{"compound": "GdFe2Ge2", "space_group": "I4/mmm", "method": "r²SCAN, with independent particles", "thin-film extinction coefficient (k) at λ = 365 nm": 1.95, "n_film(365 nm)": 2.70}
{"compound": "HoB", "space_group": "Cmcm", "method": "r²SCAN, with independent particles", "thin-film extinction coefficient (k) at λ = 365 nm": 1.57, "n_film(365 nm)": 2.04}